* Fr2LiCr3F12 (R-3m): r2SCAN+U field gradient Vzz (Fr) 3.85 ×10²¹ V/m², field gradient's asymmetry (Fr) 0.00, field gradient Vzz (Li) -0.013 ×10²¹ V/m², field gradient's asymmetry (Li) 0.00, quadrupole coupling size (Li) 0.012 MHz, highest NQR line (Li) 0.006 MHz
* Cs2HgF4 (I4/mmm): DFT (r2SCAN) field gradient Vzz (Cs) -3.22 ×10²¹ V/m², field gradient's asymmetry (Cs) 0.00, quadrupole coupling size (Cs) 0.267 MHz, highest NQR line (Cs) 0.057 MHz